Computed values

crystal; space group; case; method; magnetic moment [μB/atom]
Cs2RuCl6; Fm-3m; +1.5% uniaxial strain along [001], other dimensions held; DFT-PBE; 0.22
PtMn3N; R-3m, No. 166; biaxially strained by +2% in the (10-10) plane; DFT (LDA); 0.00